## RbInBr4 (010) (P21/c, #14), film thickness 10.8 Å
r²SCAN results
remark: doubtful: it includes the strain energy of another functional's geometry
surface formation energy: 0.03 J/m2

## Zn4S3Se (11-20) (P3m1, #156), film thickness 5.7 Å
PBEsol results
surface formation energy: 0.49 J/m2

## HfTiSi2 (P21/m), (010) surface, 5.5 Å film
PBEsol results
surface formation energy: 2.10 J/m2

## AgAl6 (100) (C2/m, #12), film thickness 8.7 Å
PBE results
remark: doubtful: it includes the strain energy of another functional's geometry
surface formation energy: 0.98 J/m2

## RuNiGe2 (100) (Pmn21, #31), film thickness 4.7 Å
PBE results
surface formation energy: 1.55 J/m2

## GeSiN2O (P21), (001) surface, 9.6 Å film
PBEsol results
surface formation energy: 1.58 J/m2

## Pb2SSe (110) (P4/mmm, #123), film thickness 6.0 Å
WC results
remark: doubtful: it includes the strain energy of another functional's geometry
surface formation energy: 0.18 J/m2

## fcc titanium (111), film thickness 19.0 Å
MEAM (force field) results
surface formation energy: 2.05 J/m2
expt.: Ti (P63/mmc): mean surface energy 1.7 J/m²

## orthorhombic manganese phosphide (001) (Pnma, #62), film thickness 5.9 Å
LDA results
remark: doubtful: it includes the strain energy of another functional's geometry
surface formation energy: 2.48 J/m2

## TiVSi4 (110) (F222, #22), film thickness 4.0 Å
SevenNet-0 (machine-learned potential) results
surface formation energy: 1.55 J/m2

## CsCl-type ruthenium monosilicide (110), film thickness 8.2 Å
PBEsol results
surface formation energy: 1.97 J/m2

## FeB-type titanium monosilicide (001), film thickness 7.4 Å
PBE results
remark: doubtful: it includes the strain energy of another functional's geometry
surface formation energy: 2.41 J/m2